Crystal & Symmetry & Case & Functional & Remark & Result & measured \\
\hline
O9S2U & P-1, triclinic & - & r²SCAN+rVV10 & - & density 4.49 g/cm³; energy above competing phases -22 meV/atom; cohesive energy 5.15 eV/atom & - \\
Ba$_{2}$YAlPo$_{5}$ & Cmc2$_{1}$ & - & r²SCAN+rVV10 & - & density 7.00 g/cm³; energy above competing phases -5 meV/atom; cohesive energy 4.07 eV/atom & - \\
LiCaH$_{3}$ & Pm$\bar{3}$m & - & r²SCAN & - & density 1.77 g/cm³; energy above competing phases 30 meV/atom; cohesive energy 2.69 eV/atom & - \\
Si-doped GaSb (10^18.5 cm⁻³) grown at 460 °C with an anion share of 0.5 & - & - & VASP (PBEsol with hybrid band edges) & - & log10 of the holes per cm³ 18.50; acceptor level 0.0101 eV; log10 of the compensating charge per cm³ 15.12; log10 of the solubility per cm³ 19.17; supersaturation -0.200 eV & - \\
α-hafnium & - & (11$\bar{2}$0) face & r²SCAN & - & work function 3.11 eV & Hf (P63/mmc): work function = 3.65 eV (polycrystal, preferred literature value) \\
10^19.88 cm⁻³ B-doped Si after growth at 900 °C in 10^−2.5 bar of hydrogen followed by an anneal at 400 °C & - & - & our DFT code (r²SCAN) & an upper limit & log10 of the compensating charge per cm³ 12 & - \\
Si: silicon with 2 Pd and 1 H added, in charge state +1, structure 9ab816 & - & - & our DFT code (PBEsol) & - & energy from the start -0.31 eV & - \\
SiO2: α-quartz with 1 B, 2 O and 1 H added, structure ba5444 & - & - & our DFT code (PBEsol) & - & energy from the start -13.32 eV & - \\
GaP, doped with 10^17.5 cm⁻³ C and 10^17.3 cm⁻³ S, grown at 1000 °C with anion share 0 & - & - & HSE (33% exact exchange) defect calculations & - & acceptor level 0.0393 eV & - \\
silicon doped with 2×10¹³ cm⁻³ of aluminum at a strain of +0.3% & - & - & VASP (PBEsol) & the next with an even envelope & splitting to the next level 20.1 meV & - \\
lithium disilicate (Li$_{2}$Si$_{2}$O$_{5}$) & Ccc2 & - & an optimally tuned hybrid & - & calculated band gap 9.43 eV & - \\
KCoO$_{2}$ & P4/nmm & - & r²SCAN+U & - & density 3.78 g/cm³; energy above competing phases -36 meV/atom & density = 3.65 g/cm³ (tetragonal, powder, directly measured, not X-ray density) \\